Relaxed structures from a DFT study of these cases:
- a 2-atom Pd cluster on monolayer 1T-SnS2
- a single Pd adatom on monolayer 1T-SnS2
- a 3-atom Pd cluster on monolayer 1T-SnS2
- a 4-atom Pd cluster on monolayer 1T-SnS2
- a 5-atom Pd cluster on monolayer 1T-SnS2
- a 6-atom Pd cluster on monolayer 1T-SnS2

They can include metastable forms and reference structures, such as a clean host or a free molecule. Learned potentials proposed many of the starting structures, and made any amorphous part.

A slab (Pd3S32Sn16, net moment 1.9 μB), relaxed in rev-vdW-DF2:
51
Lattice="14.7316 0 0 7.3658 12.7579 0 0 0 21.5616" pbc="T T F"
S 11.039 2.12 1.945
S 3.686 2.125 2.026
S 7.332 2.119 1.993
S 14.764 2.118 1.98
S 5.52 5.316 2.024
S 9.19 5.336 1.993
S 12.899 5.348 1.981
S 16.575 5.317 2.021
S 7.369 8.507 2.026
S 11.052 8.539 2.011
S 14.732 8.509 2.027
S 18.412 8.501 2.025
S 9.238 11.681 2.011
S 12.896 11.698 2.036
S 16.55 11.669 1.994
S 20.264 11.669 1.992
Sn 9.178 3.172 3.426
Sn 12.912 3.203 3.389
Sn 18.385 12.741 3.428
Sn 3.694 0.006 3.522
Sn 7.371 0.003 3.521
Sn 1.844 3.192 3.506
Sn 5.52 3.194 3.513
Sn 3.683 6.379 3.512
Sn 7.364 6.378 3.506
Sn 11.041 6.43 3.464
Sn 14.735 6.38 3.506
Sn 9.204 9.566 3.52
Sn 12.901 9.576 3.522
Sn 16.575 9.562 3.514
Sn 20.254 9.567 3.506
Sn 7.406 12.726 3.463
S 12.867 1.066 4.918
S 11.039 4.229 4.918
S 1.845 1.065 4.989
S 5.524 1.071 5.005
S 9.218 1.07 4.979
S 7.377 4.246 4.98
S 14.713 4.242 4.967
S 3.678 4.251 4.999
S 5.526 7.443 4.995
S 9.202 7.446 4.997
S 12.894 7.444 4.99
S 16.569 7.439 4.999
S 7.367 10.625 4.996
S 11.049 10.632 5
S 14.738 10.628 5.005
S 18.414 10.644 4.981
Pd 12.159 1.263 7.018
Pd 10.854 3.504 7.013
Pd 10.602 1.86 8.941

A slab (Pd4S32Sn16), relaxed in r2SCAN+rVV10:
52
Lattice="14.6212 0 0 7.3106 12.6623 0 0 0 21.4" pbc="T T F"
S 18.4 8.513 1.632
S 16.416 5.102 1.772
S 14.454 8.5 1.772
S 5.628 5.188 1.921
S 16.445 11.777 1.921
S 3.696 2.108 2.044
S 7.378 8.415 1.971
S 9.138 11.606 2.027
S 12.812 11.643 2.044
S 20.115 11.678 1.971
S 7.341 2.128 2.143
S 14.58 2.114 2.084
S 12.698 5.221 2.079
S 10.948 8.404 2.085
S 10.977 2.161 2.162
S 9.188 5.26 2.163
Sn 3.74 6.333 3.04
Sn 14.688 6.37 3.003
Sn 16.492 9.569 3.04
Sn 5.504 9.509 3.287
Sn 10.982 0.012 3.53
Sn 1.845 3.111 3.474
Sn 7.329 6.339 3.53
Sn 9.128 9.504 3.509
Sn 12.755 9.54 3.475
Sn 7.312 12.649 3.509
Sn 10.962 12.66 3.504
Sn 7.31 0.018 3.58
Sn 5.498 3.157 3.58
Sn 12.808 3.139 3.674
Sn 9.145 3.17 3.66
Sn 10.95 6.357 3.675
S 16.561 7.451 4.508
S 5.352 7.43 4.805
S 18.248 10.417 4.805
S 3.571 4.373 4.864
S 14.712 10.403 4.864
S 7.258 10.521 4.911
S 1.849 1.01 4.964
S 5.455 1.04 5.033
S 12.781 0.964 5.039
S 9.053 7.421 5.04
S 10.937 10.594 4.965
S 9.15 1.018 5.061
S 7.284 4.25 5.061
S 10.979 4.228 5.131
S 14.744 3.835 5.227
S 12.522 7.686 5.228
Pd 13.962 5.95 5.426
Pd 16.621 5.792 6.096
Pd 15.154 8.332 6.096
Pd 18.004 8.285 6.089

A slab (Pd4S32Sn16), relaxed in r2SCAN+rVV10:
52
Lattice="14.6212 0 0 7.3106 12.6623 0 0 0 21.4" pbc="T T F"
S 3.692 2.189 1.777
S 12.638 5.205 1.821
S 16.533 5.271 1.78
S 8.998 11.506 1.821
S 14.537 2.062 1.919
S 14.645 8.608 1.919
S 12.945 11.546 1.921
S 9.136 5.248 2.014
S 5.508 5.294 2.005
S 10.952 8.432 1.972
S 7.287 8.454 2.015
S 7.362 2.084 2.083
S 10.951 2.091 2.082
S 18.279 8.501 2.082
S 20.079 11.604 2.081
S 16.427 11.598 2.181
Sn 14.57 6.328 2.699
Sn 10.933 12.625 2.699
Sn 16.373 3.122 3.246
Sn 14.563 0.002 3.54
Sn 12.766 3.114 3.543
Sn 5.579 3.185 3.493
Sn 7.328 6.341 3.479
Sn 10.926 6.337 3.47
Sn 3.718 6.407 3.498
Sn 9.125 9.458 3.472
Sn 12.752 9.472 3.507
Sn 10.965 0 3.602
Sn 9.158 3.178 3.562
Sn 5.504 9.509 3.561
Sn 7.336 0.027 3.683
Sn 16.485 9.51 3.677
S 3.56 4.165 4.83
S 9.11 7.368 4.943
S 12.742 1.024 5.038
S 1.685 1.212 4.97
S 14.69 4.001 4.982
S 7.357 4.287 4.989
S 10.977 4.267 4.979
S 5.564 7.395 4.99
S 12.63 7.431 4.979
S 10.926 10.367 4.989
S 7.356 10.54 4.978
S 14.542 10.506 5.041
S 9.197 1.094 5.076
S 16.679 7.457 5.15
S 18.339 10.584 5.074
S 5.65 1.228 5.154
Pd 14.639 6.33 5.177
Pd 10.982 12.654 5.176
Pd 3.342 2.421 6.314
Pd 16.56 4.806 6.326

A slab (Pd4S32Sn16), relaxed in r2SCAN+rVV10:
52
Lattice="14.6212 0 0 7.3106 12.6623 0 0 0 21.4" pbc="T T F"
S 5.362 5.346 1.631
S 7.345 1.935 1.766
S 9.307 5.334 1.767
S 3.512 2.025 1.914
S 7.313 8.608 1.914
S 16.382 5.253 1.978
S 14.626 8.439 2.026
S 10.957 8.472 2.036
S 18.263 8.51 1.978
S 12.763 11.6 2.037
S 11.064 2.055 2.077
S 12.816 5.244 2.086
S 9.111 11.623 2.135
S 16.487 11.603 2.085
S 14.574 2.099 2.161
S 20.091 11.654 2.161
Sn 5.4 3.167 3.032
Sn 9.075 3.202 3.002
Sn 7.268 6.403 3.032
Sn 18.254 6.344 3.296
Sn 16.431 3.174 3.534
Sn 14.63 6.343 3.519
Sn 11.002 6.376 3.473
Sn 12.799 9.493 3.504
Sn 16.444 9.483 3.519
Sn 20.088 9.508 3.533
Sn 14.601 12.608 3.473
Sn 9.141 9.513 3.572
Sn 10.953 12.652 3.573
Sn 14.615 0.004 3.655
Sn 12.81 3.194 3.675
Sn 18.26 12.633 3.673
S 7.203 4.283 4.507
S 3.791 4.266 4.814
S 5.512 7.247 4.814
S 5.561 1.213 4.863
S 9.04 7.241 4.863
S 16.499 7.357 4.924
S 14.702 4.257 5.045
S 12.814 7.432 4.973
S 10.988 10.54 5.028
S 14.592 10.511 4.972
S 18.286 10.464 5.045
S 1.852 1.08 5.057
S 12.78 1.063 5.126
S 7.301 10.518 5.057
S 9.013 0.67 5.231
S 11.236 4.522 5.231
Pd 9.795 2.786 5.438
Pd 7.142 2.611 6.084
Pd 5.751 5.123 6.079
Pd 8.622 5.17 6.082

A slab (Pd4S32Sn16), relaxed in r2SCAN+rVV10:
52
Lattice="14.6212 0 0 7.3106 12.6623 0 0 0 21.4" pbc="T T F"
S 12.792 5.182 1.753
S 10.884 8.487 1.753
S 14.702 8.488 1.755
S 10.918 2.087 2.032
S 14.668 2.086 2.03
S 9.024 5.21 1.978
S 16.562 5.212 1.978
S 7.266 8.412 2.032
S 18.318 8.412 2.033
S 9.141 11.659 2.031
S 12.794 11.737 1.978
S 16.444 11.658 2.033
S 20.103 11.607 2.052
S 3.672 2.12 2.154
S 7.294 2.12 2.156
S 5.483 5.256 2.156
Sn 10.933 6.312 3.126
Sn 14.653 6.312 3.127
Sn 12.793 9.534 3.127
Sn 12.794 3.151 3.376
Sn 9.126 9.504 3.376
Sn 16.461 9.504 3.38
Sn 20.104 9.502 3.527
Sn 18.281 12.66 3.527
Sn 21.927 12.659 3.526
Sn 3.647 0.004 3.585
Sn 7.319 0.004 3.587
Sn 1.827 3.156 3.585
Sn 9.139 3.156 3.586
Sn 3.663 6.337 3.587
Sn 7.303 6.336 3.586
Sn 5.483 3.165 3.658
S 12.793 7.386 4.63
S 11.077 4.336 4.887
S 14.512 4.337 4.887
S 9.294 7.425 4.887
S 16.294 7.423 4.89
S 11.012 10.4 4.888
S 14.575 10.399 4.89
S 1.797 1.038 5.041
S 9.171 1.038 5.044
S 12.794 1.086 4.955
S 5.485 7.423 5.044
S 7.337 10.537 4.955
S 18.252 10.538 4.957
S 5.484 1.031 5.083
S 3.635 4.234 5.083
S 7.332 4.233 5.083
Pd 12.794 5.642 6.145
Pd 11.284 8.258 6.145
Pd 14.3 8.256 6.146
Pd 12.791 7.385 8.092

A slab (Pd4S32Sn16), relaxed in r2SCAN+rVV10:
52
Lattice="14.6212 0 0 7.3106 12.6623 0 0 0 21.4" pbc="T T F"
S 3.609 2.14 1.946
S 11.015 2.139 1.942
S 7.311 2.161 1.855
S 14.623 8.386 1.946
S 12.752 11.583 1.854
S 16.492 11.582 1.855
S 14.623 2.099 2.024
S 5.499 5.328 2.047
S 9.123 5.329 2.044
S 12.784 5.283 2.023
S 16.46 5.282 2.027
S 10.913 8.428 2.044
S 18.33 8.43 2.047
S 9.101 11.568 2.045
S 20.142 11.567 2.044
S 7.309 8.441 2.098
Sn 7.311 0 3.157
Sn 3.635 0.01 3.387
Sn 10.986 0.01 3.385
Sn 5.464 3.178 3.39
Sn 9.157 3.178 3.385
Sn 12.792 9.474 3.386
Sn 16.451 9.474 3.39
Sn 14.621 0.018 3.531
Sn 12.796 3.167 3.483
Sn 16.446 3.167 3.487
Sn 10.982 6.321 3.531
Sn 14.621 6.328 3.486
Sn 18.261 6.323 3.536
Sn 7.311 6.349 3.566
Sn 5.499 9.488 3.567
Sn 9.122 9.487 3.564
S 5.565 1.008 4.887
S 9.06 1.01 4.882
S 14.621 10.646 4.887
S 1.836 1.061 4.954
S 12.781 1.061 4.952
S 7.311 4.128 4.963
S 3.654 4.209 4.957
S 10.965 4.208 4.952
S 14.619 4.22 4.951
S 5.468 7.378 5.028
S 9.152 7.377 5.025
S 12.802 7.391 4.954
S 16.438 7.391 4.956
S 7.31 10.569 5.025
S 11.044 10.597 4.961
S 18.196 10.599 4.963
Pd 7.313 2.014 6.194
Pd 12.869 11.648 6.193
Pd 16.365 11.656 6.194
Pd 14.613 12.658 7.769

A slab (Pd4S32Sn16), relaxed in r2SCAN+rVV10:
52
Lattice="14.6212 0 0 7.3106 12.6623 0 0 0 21.4" pbc="T T F"
S 3.643 2.133 1.813
S 11.038 8.397 1.757
S 12.844 11.597 1.752
S 9.118 11.662 1.75
S 7.336 2.097 1.871
S 14.587 2.134 1.917
S 9.134 5.253 1.91
S 7.226 8.5 1.94
S 10.967 2.088 2.003
S 12.852 5.242 1.952
S 5.446 5.285 1.994
S 14.737 8.414 1.982
S 16.49 11.55 2.013
S 16.538 5.343 2.112
S 20.055 11.541 2.118
S 18.363 8.417 2.339
Sn 9.285 9.565 3.167
Sn 10.999 12.645 3.201
Sn 5.472 3.055 3.342
Sn 11.027 6.329 3.331
Sn 7.409 6.391 3.27
Sn 12.842 9.507 3.258
Sn 14.61 12.633 3.326
Sn 14.637 0.041 3.356
Sn 1.82 3.114 3.395
Sn 9.103 3.154 3.422
Sn 12.777 3.156 3.467
Sn 14.621 6.324 3.511
Sn 10.907 0.029 3.554
Sn 3.76 6.174 3.632
Sn 16.416 9.509 3.633
Sn 5.617 9.556 3.634
S 11.049 10.57 4.677
S 1.862 0.98 4.777
S 5.441 0.954 4.754
S 12.715 7.433 4.829
S 9.224 7.572 4.772
S 12.834 1.05 4.922
S 9.021 1.125 4.901
S 3.643 3.921 4.917
S 14.616 4.16 4.912
S 10.922 4.261 4.864
S 7.72 10.615 4.881
S 14.474 10.601 4.854
S 7.173 3.957 4.974
S 16.079 7.526 5.217
S 17.813 10.863 5.267
Pd 6.242 6.015 5.496
Pd 7.178 8.471 5.729
Pd 18.128 6.991 5.996
Pd 19.372 9.438 6.005
S 5.482 7.471 7.131

A slab (Pd4S32Sn16), relaxed in PBEsol:
52
Lattice="14.5828 0 0 7.2914 12.629 0 0 0 21.3437" pbc="T T F"
S 3.696 2.181 1.729
S 16.495 5.271 1.731
S 12.589 5.176 1.795
S 8.952 11.47 1.795
S 14.481 2.047 1.893
S 10.922 8.409 1.948
S 14.617 8.605 1.902
S 12.933 11.515 1.906
S 9.111 5.222 1.996
S 5.495 5.281 1.968
S 7.257 8.437 1.997
S 7.36 2.06 2.076
S 10.921 2.079 2.084
S 18.225 8.502 2.075
S 20.019 11.576 2.083
S 16.371 11.561 2.204
Sn 14.522 6.315 2.658
Sn 10.902 12.581 2.657
Sn 16.333 3.116 3.173
Sn 14.519 0.003 3.547
Sn 12.731 3.102 3.549
Sn 5.576 3.176 3.454
Sn 7.313 6.327 3.461
Sn 10.896 6.318 3.453
Sn 3.713 6.402 3.459
Sn 9.098 9.434 3.455
Sn 12.722 9.448 3.484
Sn 9.139 3.168 3.569
Sn 5.491 9.489 3.569
Sn 18.221 12.626 3.62
Sn 7.31 0.025 3.718
Sn 16.437 9.481 3.712
S 3.553 4.155 4.773
S 9.091 7.351 4.94
S 1.701 1.24 4.961
S 14.687 3.99 4.973
S 7.331 4.28 4.981
S 10.948 4.266 4.989
S 5.55 7.367 4.982
S 12.611 7.405 4.968
S 10.9 10.354 4.978
S 7.346 10.507 4.989
S 12.705 1.02 5.06
S 9.176 1.101 5.104
Pd 14.595 6.304 5.146
S 14.482 10.466 5.069
S 18.301 10.554 5.103
Pd 10.943 12.621 5.145
S 5.594 1.252 5.172
S 16.637 7.388 5.167
Pd 3.345 2.418 6.234
Pd 16.529 4.81 6.246

A slab (Pd4S32Sn16), relaxed in rev-vdW-DF2:
52
Lattice="14.7316 0 0 7.3658 12.7579 0 0 0 21.5616" pbc="T T F"
S 3.726 2.204 1.752
S 12.72 5.237 1.816
S 16.661 5.316 1.754
S 9.052 11.585 1.816
S 14.634 2.071 1.913
S 14.759 8.687 1.914
S 13.058 11.628 1.917
S 5.553 5.336 2.003
S 9.202 5.28 2.029
S 7.333 8.519 2.029
S 11.031 8.493 1.979
S 7.432 2.094 2.096
S 11.029 2.103 2.105
S 18.421 8.58 2.095
S 20.224 11.691 2.104
S 16.55 11.686 2.21
Sn 14.675 6.38 2.671
Sn 11.017 12.712 2.67
Sn 16.494 3.145 3.218
Sn 5.632 3.208 3.5
Sn 7.387 6.391 3.511
Sn 11.008 6.383 3.496
Sn 3.75 6.466 3.505
Sn 9.191 9.53 3.498
Sn 12.85 9.543 3.524
Sn 14.665 0.002 3.579
Sn 12.858 3.132 3.58
Sn 9.23 3.201 3.606
Sn 5.547 9.584 3.606
Sn 7.393 0.026 3.733
Sn 11.045 -0.001 3.652
Sn 16.608 9.584 3.726
S 3.576 4.19 4.85
S 1.712 1.244 5.019
S 14.826 4.031 5.03
S 7.406 4.321 5.036
S 11.059 4.307 5.037
S 5.604 7.444 5.037
S 9.184 7.427 4.994
S 12.74 7.482 5.023
S 11.011 10.461 5.032
S 7.418 10.615 5.037
S 12.835 1.03 5.105
S 9.268 1.108 5.143
S 14.638 10.577 5.103
S 18.482 10.662 5.141
S 5.673 1.247 5.217
Pd 14.754 6.372 5.182
S 16.802 7.492 5.212
Pd 11.062 12.756 5.181
Pd 3.367 2.435 6.338
Pd 16.683 4.85 6.35

A slab (Pd4S32Sn16), relaxed in PBEsol:
52
Lattice="14.5828 0 0 7.2914 12.629 0 0 0 21.3437" pbc="T T F"
S 12.76 5.154 1.691
S 10.843 8.474 1.691
S 14.677 8.473 1.692
S 10.873 2.083 2.021
S 14.647 2.084 2.02
S 8.968 5.178 1.96
S 16.552 5.178 1.96
S 7.241 8.375 2.021
S 18.279 8.375 2.021
S 9.128 11.643 2.02
S 16.392 11.643 2.021
S 20.051 11.577 2.039
S 12.76 11.746 1.96
S 3.666 2.116 2.174
S 7.271 2.116 2.174
S 5.468 5.239 2.174
Sn 10.893 6.289 3.052
Sn 14.626 6.289 3.052
Sn 12.76 9.522 3.052
Sn 12.76 3.14 3.348
Sn 9.099 9.48 3.348
Sn 16.421 9.48 3.348
Sn 20.051 9.476 3.525
Sn 18.232 12.627 3.525
Sn 21.871 12.627 3.525
Sn 3.639 0.005 3.608
Sn 7.298 0.005 3.609
Sn 1.824 3.149 3.608
Sn 9.113 3.149 3.609
Sn 3.653 6.317 3.609
Sn 7.284 6.317 3.609
Sn 5.469 3.157 3.689
S 12.76 7.367 4.538
S 11.079 4.366 4.87
S 14.441 4.366 4.87
S 9.321 7.411 4.87
S 16.199 7.411 4.87
S 11.002 10.324 4.87
S 14.518 10.323 4.87
S 12.76 1.09 4.953
S 7.324 10.505 4.953
S 18.196 10.505 4.954
S 1.784 1.03 5.066
S 5.468 1.028 5.12
S 9.153 1.03 5.066
S 3.625 4.222 5.12
S 7.312 4.222 5.121
S 5.469 7.412 5.066
Pd 12.76 5.652 6.071
Pd 11.275 8.225 6.071
Pd 14.244 8.224 6.071
Pd 12.759 7.366 8.025

A slab (Pd4S32Sn16), relaxed in rev-vdW-DF2:
52
Lattice="14.7316 0 0 7.3658 12.7579 0 0 0 21.5616" pbc="T T F"
S 12.89 5.212 1.722
S 10.959 8.557 1.722
S 14.822 8.557 1.723
S 10.991 2.101 2.043
S 14.789 2.102 2.043
S 9.069 5.236 1.978
S 16.711 5.236 1.978
S 7.315 8.468 2.043
S 18.465 8.468 2.043
S 9.214 11.757 2.043
S 16.566 11.757 2.043
S 12.89 11.854 1.978
S 20.256 11.695 2.067
S 3.705 2.139 2.191
S 7.344 2.139 2.191
S 5.524 5.291 2.191
Sn 11.005 6.354 3.094
Sn 14.776 6.354 3.094
Sn 12.89 9.619 3.094
Sn 12.89 3.171 3.386
Sn 9.191 9.577 3.386
Sn 16.589 9.578 3.387
Sn 3.675 0.008 3.635
Sn 7.373 0.008 3.635
Sn 1.845 3.179 3.635
Sn 9.204 3.179 3.635
Sn 3.693 6.382 3.635
Sn 7.355 6.382 3.635
Sn 20.256 9.574 3.563
Sn 18.419 12.755 3.563
Sn 22.093 12.755 3.563
Sn 5.524 3.19 3.723
S 12.89 7.442 4.614
S 11.183 4.4 4.919
S 14.598 4.399 4.919
S 9.402 7.485 4.919
S 16.379 7.484 4.92
S 11.109 10.442 4.919
S 14.671 10.442 4.92
S 12.89 1.1 5.004
S 7.398 10.613 5.004
S 18.382 10.613 5.004
S 1.804 1.042 5.109
S 9.245 1.041 5.109
S 5.524 7.486 5.109
S 5.524 1.038 5.161
S 3.661 4.265 5.161
S 7.388 4.265 5.161
Pd 12.89 5.695 6.161
Pd 11.377 8.316 6.161
Pd 14.402 8.315 6.161
Pd 12.889 7.441 8.128

A slab (Pd5S32Sn16), relaxed in r2SCAN+rVV10:
53
Lattice="14.6212 0 0 7.3106 12.6623 0 0 0 21.4" pbc="T T F"
S 3.534 2.176 1.659
S 7.381 2.16 1.695
S 12.839 11.437 1.803
S 5.464 5.45 1.95
S 9.029 11.503 1.917
S 11.107 2.1 1.957
S 14.563 2.082 1.971
S 9.153 5.361 2.017
S 16.431 5.364 1.989
S 16.527 11.52 1.999
S 12.801 5.284 2.082
S 10.946 8.416 2.093
S 14.653 8.439 2.108
S 18.25 8.488 2.136
S 20.118 11.556 2.087
S 7.306 8.417 2.167
Sn 7.279 0.024 3.026
Sn 9.188 3.114 3.057
Sn 5.362 3.272 3.105
Sn 10.893 12.658 3.064
Sn 16.404 3.184 3.293
Sn 18.247 6.366 3.538
Sn 12.783 9.448 3.515
Sn 18.344 12.611 3.543
Sn 7.321 12.652 3.513
Sn 12.834 3.171 3.552
Sn 10.989 6.322 3.593
Sn 14.619 6.327 3.553
Sn 5.476 9.48 3.629
Sn 9.134 9.473 3.604
Sn 7.295 6.331 3.656
Sn 16.428 9.477 3.665
S 5.399 1.129 4.513
S 1.964 1.085 4.805
S 3.586 4.088 4.834
S 14.692 4.182 4.943
S 11.046 10.72 4.889
S 12.871 1.054 4.987
S 9.461 1.255 4.977
S 12.791 7.384 5.018
S 7.32 10.572 5.044
S 6.787 4.239 5.094
S 16.46 7.318 5.056
S 5.425 7.408 5.074
S 9.158 7.365 5.084
S 18.271 10.561 5.084
S 11.241 4.355 5.164
S 14.501 10.18 5.271
Pd 8.992 3.834 5.44
Pd 15.29 12.3 5.452
Pd 3.919 1.932 6.089
Pd 12.659 12.139 6.102
Pd 6.722 2.062 6.164

A slab (Pd5S32Sn16), relaxed in r2SCAN+rVV10:
53
Lattice="14.6212 0 0 7.3106 12.6623 0 0 0 21.4" pbc="T T F"
S 20.044 11.689 1.73
S 7.369 8.312 1.789
S 9.233 11.663 1.838
S 11.099 8.392 1.914
S 7.268 2.124 2.034
S 10.937 2.178 1.954
S 14.677 2.197 1.974
S 9.129 5.303 2.036
S 12.847 5.301 2.05
S 18.14 8.321 1.967
S 12.81 11.614 2.014
S 16.375 11.585 2.011
S 3.628 2.128 2.084
S 5.441 5.241 2.093
S 16.472 5.279 2.148
S 14.688 8.441 2.118
Sn 20.092 9.492 2.78
Sn 14.643 0.049 3.245
Sn 9.253 9.499 3.173
Sn 10.887 0.045 3.347
Sn 7.296 0.017 3.503
Sn 9.118 3.179 3.473
Sn 12.785 3.201 3.479
Sn 7.273 6.287 3.525
Sn 11.006 6.312 3.483
Sn 12.835 9.512 3.497
Sn 10.985 12.658 3.479
Sn 5.471 3.144 3.561
Sn 16.448 3.173 3.603
Sn 3.663 6.295 3.647
Sn 14.65 6.34 3.602
Sn 16.444 9.529 3.645
S 7.506 10.563 4.731
S 12.777 0.984 4.833
S 9.116 7.486 4.85
S 9.122 1.101 4.924
S 10.939 10.514 4.865
S 1.779 0.932 4.98
S 5.469 1.025 4.995
S 7.332 4.186 4.989
S 10.944 4.227 4.958
S 14.601 4.22 5.037
S 12.78 7.403 4.988
S 14.547 10.601 5.018
S 3.648 4.155 5.074
S 5.5 7.137 5.147
S 16.464 7.378 5.089
S 18.141 10.824 5.097
Pd 5.475 9.482 5.291
Pd 8.062 8.972 6.344
Pd 19.886 11.986 6.358
Pd 8.067 11.774 6.502
Pd 6.323 10.131 7.853

A slab (Pd5S32Sn16), relaxed in r2SCAN+rVV10:
53
Lattice="14.6212 0 0 7.3106 12.6623 0 0 0 21.4" pbc="T T F"
S 12.794 5.142 1.706
S 10.846 8.488 1.692
S 14.738 8.462 1.674
S 16.614 11.6 1.848
S 12.671 11.694 1.763
S 8.993 5.195 2.022
S 16.596 5.187 1.982
S 10.929 2.102 2.058
S 14.668 2.096 2.059
S 7.28 2.288 2.06
S 7.254 8.395 2.091
S 18.353 8.391 2.073
S 20.107 11.605 2.096
S 9.136 11.688 2.072
S 3.669 2.138 2.223
S 5.495 5.235 2.251
Sn 14.651 12.651 2.775
Sn 12.799 9.478 2.986
Sn 10.939 6.309 3.076
Sn 14.66 6.296 3.061
Sn 12.802 3.172 3.401
Sn 16.496 9.441 3.393
Sn 9.104 9.505 3.395
Sn 11.002 0.024 3.58
Sn 14.608 0.014 3.57
Sn 9.173 3.161 3.648
Sn 16.428 3.174 3.635
Sn 3.664 6.315 3.649
Sn 20.108 9.509 3.598
Sn 3.589 0.053 3.679
Sn 7.313 6.333 3.679
Sn 5.444 3.165 3.792
S 12.788 7.365 4.521
S 11.092 4.382 4.899
S 14.509 4.379 4.895
S 16.289 7.346 4.9
S 9.342 7.424 4.916
S 14.553 10.23 4.892
S 11.057 10.406 4.868
S 12.815 1.116 4.994
S 7.327 10.552 5.005
S 18.239 10.557 4.987
S 1.729 1.066 5.109
S 9.292 1.1 5.103
S 7.356 4.202 5.147
S 5.484 7.422 5.111
S 3.591 4.263 5.164
S 5.287 1.116 5.265
Pd 14.586 12.54 5.251
Pd 12.806 5.736 6.13
Pd 14.289 8.181 6.128
Pd 11.34 8.261 6.126
Pd 12.81 10.639 6.372

A slab (Pd5S32Sn16), relaxed in r2SCAN+rVV10:
53
Lattice="14.6212 0 0 7.3106 12.6623 0 0 0 21.4" pbc="T T F"
S 12.726 11.709 1.667
S 7.296 2.205 1.778
S 14.73 8.298 1.789
S 16.541 11.573 1.751
S 11.047 2.149 1.862
S 3.597 2.119 1.99
S 14.641 2.078 2.033
S 12.785 5.271 2.027
S 10.791 8.356 1.967
S 20.197 11.533 2.048
S 16.457 5.291 2.067
S 5.504 5.351 2.108
S 9.113 5.378 2.079
S 18.357 8.421 2.095
S 7.299 8.424 2.229
S 9.124 11.548 2.15
Sn 12.814 9.496 2.66
Sn 7.363 0.027 3.025
Sn 11.023 0.011 3.283
Sn 9.178 3.19 3.3
Sn 5.463 3.188 3.391
Sn 16.488 9.498 3.385
Sn 3.595 0.057 3.521
Sn 12.8 3.154 3.462
Sn 16.43 3.176 3.515
Sn 14.602 6.301 3.537
Sn 14.615 0.017 3.58
Sn 10.998 6.29 3.587
Sn 18.253 6.324 3.599
Sn 7.305 6.317 3.702
Sn 9.082 9.477 3.695
Sn 20.1 9.498 3.679
S 9.123 1.047 4.727
S 5.63 1.02 4.84
S 12.751 1.063 4.932
S 10.947 4.139 4.935
S 14.767 10.755 4.855
S 1.793 1.117 5.019
S 7.338 4.023 4.994
S 3.651 4.198 4.985
S 14.612 4.183 4.97
S 16.405 7.42 4.97
S 18.184 10.678 4.982
S 12.806 7.182 5.078
S 5.439 7.364 5.126
S 9.191 7.357 5.116
Pd 12.814 9.534 5.143
S 7.26 10.593 5.12
S 10.773 10.706 5.159
Pd 7.426 1.82 6.179
Pd 16.318 11.85 6.193
Pd 13.453 12.012 6.38
Pd 11.314 10.543 7.279

A slab (Pd5S32Sn16), relaxed in r2SCAN+rVV10:
53
Lattice="14.6212 0 0 7.3106 12.6623 0 0 0 21.4" pbc="T T F"
S 12.579 5.437 1.395
S 14.691 1.783 1.626
S 10.765 2.052 1.69
S 8.986 5.325 1.819
S 7.184 2.112 1.926
S 16.563 5.384 1.866
S 10.933 8.469 1.876
S 12.798 11.595 1.938
S 3.601 2.141 2.02
S 14.678 8.438 2.004
S 7.232 8.496 2.009
S 9.099 11.587 2.042
S 5.369 5.327 2.062
S 18.301 8.47 2.141
S 16.481 11.598 2.052
S 20.132 11.691 2.194
Sn 12.802 3.169 2.522
Sn 16.192 3.209 3.038
Sn 14.443 6.16 3
Sn 10.878 6.309 3.231
Sn 9.017 3.226 3.285
Sn 7.291 0 3.427
Sn 7.254 6.366 3.435
Sn 9.149 9.446 3.435
Sn 12.781 9.475 3.409
Sn 11 12.613 3.434
Sn 10.947 0.086 3.529
Sn 5.425 3.194 3.507
Sn 16.483 9.52 3.599
Sn 20.107 9.522 3.618
Sn 18.278 6.38 3.68
Sn 7.391 12.565 3.71
Pd 14.126 4.049 4.509
S 10.74 4.284 4.792
S 9.167 7.312 4.83
S 12.619 7.39 4.835
S 5.494 1.041 4.902
S 9.08 1.163 4.861
Pd 11.964 2.282 4.892
S 7.297 4.235 4.868
S 10.996 10.492 4.891
S 14.571 10.556 4.921
S 5.557 7.409 5.041
S 7.427 10.388 5.038
S 18.285 10.689 5.033
S 2.039 0.815 5.089
S 3.854 4.294 5.151
S 16.691 7.606 5.212
S 13.197 0.56 5.642
Pd 1.899 3.056 5.609
Pd 14.661 6.519 5.564
Pd 14.176 2.415 6.628
S 15.138 4.516 6.745

A slab (Pd5S32Sn16), relaxed in PBEsol:
53
Lattice="14.5828 0 0 7.2914 12.629 0 0 0 21.3437" pbc="T T F"
S 10.804 8.477 1.635
S 14.713 8.45 1.621
S 12.761 5.117 1.652
S 12.629 11.697 1.735
S 16.58 11.571 1.814
S 10.889 2.101 2.041
S 8.938 5.169 2.012
S 16.586 5.159 1.978
S 14.645 2.092 2.051
S 7.254 2.308 2.066
S 7.228 8.347 2.081
S 18.316 8.345 2.062
S 20.058 11.57 2.072
S 9.116 11.667 2.055
S 3.665 2.141 2.248
S 5.484 5.207 2.282
Sn 7.33 -0.001 2.751
Sn 12.763 9.467 2.92
Sn 10.904 6.292 3.012
Sn 14.628 6.278 3
Sn 12.768 3.164 3.377
Sn 16.462 9.412 3.363
Sn 9.072 9.479 3.363
Sn 10.976 0.018 3.557
Sn 14.566 0.015 3.566
Sn 5.473 9.481 3.592
Sn 3.573 0.053 3.691
Sn 9.147 3.153 3.657
Sn 16.384 3.167 3.664
Sn 3.658 6.293 3.677
Sn 7.295 6.31 3.709
Sn 5.433 3.15 3.841
S 12.756 7.355 4.46
S 11.034 10.353 4.848
S 11.084 4.399 4.887
S 14.443 4.403 4.885
S 16.2 7.332 4.89
S 9.364 7.417 4.902
S 14.517 10.206 4.87
S 12.769 1.117 4.988
S 7.31 10.521 4.999
S 18.192 10.526 4.979
S 1.711 1.059 5.131
S 9.245 1.065 5.095
S 5.468 7.411 5.136
S 7.349 4.188 5.189
S 3.577 4.252 5.21
Pd 14.543 12.506 5.241
S 5.276 1.083 5.315
Pd 12.765 5.721 6.046
Pd 14.243 8.17 6.048
Pd 11.324 8.252 6.051
Pd 12.781 10.641 6.302
